## alpha-Si3N4 (#159), -1.2% uniaxial strain along [0001]
GFN1-xTB (tight binding) results
total energy per atom referenced to zero strain: 1.379 meV atom⁻¹
σ_uniaxial (tensile > 0): -3.305 GPa

## HfTi3O8 (#21), +1.5% biaxial strain in the (010) plane
GFN1-xTB (tight binding) results
total energy per atom referenced to zero strain: 2.842 meV atom⁻¹
average in-plane stress (σ_xx + σ_yy)/2 (tensile > 0): 2.862 GPa

## GeSi13 (R3m), -2% uniaxial strain along [1-100]
Tersoff (force field) results
total energy per atom referenced to zero strain: 3.517 meV atom⁻¹
σ_uniaxial (tensile > 0): -2.755 GPa

## GeBiSbTe4, two-dimensional crystal, +0.5% biaxial strain in its plane
DFT-PBEsol results
total energy per atom referenced to zero strain: 0.330 meV atom⁻¹
mean in-plane stress (σ_xx + σ_yy)/2 (negative in compression): 0.540 N/m

## PdNiSi (P-62m), +1% biaxial strain in the (11-20) plane
PET-OMat-S (machine-learned potential) results
total energy per atom referenced to zero strain: 1.750 meV atom⁻¹
average in-plane stress (σ_xx + σ_yy)/2 (tensile > 0): 2.169 GPa

## W2MoCrN4 (#156), +1% biaxial strain in the (10-10) plane
SevenNet-0 (machine-learned potential) results
total energy per atom referenced to zero strain: 2.919 meV atom⁻¹
average in-plane stress (σ_xx + σ_yy)/2 (tensile > 0): 4.973 GPa

## HfZr3O8 (P-4m2), +1.5% biaxial strain in the (001) plane, other dimensions held
DFT-PBEsol results
total energy per atom referenced to zero strain: 8.743 meV atom⁻¹
average in-plane stress (σ_xx + σ_yy)/2 (tensile > 0): 8.527 GPa

## Sr2SiCO6 (#155), +3% biaxial strain in the (0001) plane
DFT-PBE results
total energy per atom referenced to zero strain: 8.812 meV atom⁻¹
average in-plane stress (σ_xx + σ_yy)/2 (tensile > 0): 3.039 GPa

## LiAgCl2 (#166), -0.8% uniaxial strain along [1-100]
optB88-vdW results
total energy per atom referenced to zero strain: 0.107 meV atom⁻¹
σ_uniaxial (tensile > 0): -0.231 GPa

## hcp Rh, +2.4% uniaxial strain along [11-20], other dimensions held
PET-OMat-S (machine-learned potential) results
total energy per atom referenced to zero strain: 10.33 meV atom⁻¹
σ_uniaxial (tensile > 0): 8.889 GPa

## WMoN2 (#44), +1% uniaxial strain along [010]
MACE-MPA-0 (machine-learned potential) results
total energy per atom referenced to zero strain: 2.549 meV atom⁻¹
σ_uniaxial (tensile > 0): 8.178 GPa

## NiAl2O4 (#227), +0.75% uniaxial strain along [110]
PET-OMat-S (machine-learned potential) results
total energy per atom referenced to zero strain: 0.313 meV atom⁻¹
σ_uniaxial (tensile > 0): 1.462 GPa

## Mn4N (Pm-3m), +2.4% biaxial strain in the (111) plane
PET-OMat-S (machine-learned potential) results
total energy per atom referenced to zero strain: 10.71 meV atom⁻¹
average in-plane stress (σ_xx + σ_yy)/2 (tensile > 0): 5.992 GPa

## SrCaZrTiO6 (#85), -2.4% uniaxial strain along [110]
rigid-ion Morse (force field) results
total energy per atom referenced to zero strain: 5.573 meV atom⁻¹
σ_uniaxial (tensile > 0): -6.024 GPa

## CaMgGe (#216), -3% biaxial strain in the (111) plane, other dimensions held
DFT-r2SCAN results
total energy per atom referenced to zero strain: 17.54 meV atom⁻¹
average in-plane stress (σ_xx + σ_yy)/2 (tensile > 0): -3.722 GPa

## GeSiO4 (#5), +4.5% biaxial strain in the (001) plane
SevenNet-l3i5 (machine-learned potential) results
total energy per atom referenced to zero strain: 13.87 meV atom⁻¹
average in-plane stress (σ_xx + σ_yy)/2 (tensile > 0): 3.009 GPa

## InAlSb2 (#115), +1% uniaxial strain along [100], other dimensions held
PET-MAD-S 1.6 (machine-learned potential) results
total energy per atom referenced to zero strain: 0.792 meV atom⁻¹
σ_uniaxial (tensile > 0): 0.796 GPa

## B20 FeSi, +1% biaxial strain in the (111) plane, other dimensions held
MACE-MPA-0 (machine-learned potential) results
total energy per atom referenced to zero strain: 2.894 meV atom⁻¹
average in-plane stress (σ_xx + σ_yy)/2 (tensile > 0): 4.213 GPa

## CoAl (#198), +1.2% biaxial strain in the (111) plane
PET-OMat-S (machine-learned potential) results
total energy per atom referenced to zero strain: 2.608 meV atom⁻¹
average in-plane stress (σ_xx + σ_yy)/2 (tensile > 0): 2.837 GPa

## Y2GeSiO7 (#8), +3% uniaxial strain along [001], other dimensions held
SevenNet-0 (machine-learned potential) results
total energy per atom referenced to zero strain: 6.668 meV atom⁻¹
σ_uniaxial (tensile > 0): 5.056 GPa

## InGaSe2 (I222), +2.4% biaxial strain in the (001) plane
DFT-PBEsol results
total energy per atom referenced to zero strain: 5.624 meV atom⁻¹
average in-plane stress (σ_xx + σ_yy)/2 (tensile > 0): 1.598 GPa

## TaNb2VO10 (#6), -2.25% biaxial strain in the (001) plane, other dimensions held
PET-OMat-S+D3(BJ) (machine-learned potential) results
total energy per atom referenced to zero strain: 15.19 meV atom⁻¹
average in-plane stress (σ_xx + σ_yy)/2 (tensile > 0): -8.450 GPa

## TaNb3N4 (#187), +0.75% biaxial strain in the (0001) plane
PET-OMAD-S (machine-learned potential) results
total energy per atom referenced to zero strain: 2.290 meV atom⁻¹
average in-plane stress (σ_xx + σ_yy)/2 (tensile > 0): 4.515 GPa

## K2S3 (#36), -3% biaxial strain in the (001) plane
WC results
total energy per atom referenced to zero strain: 6.542 meV atom⁻¹
average in-plane stress (σ_xx + σ_yy)/2 (tensile > 0): -1.347 GPa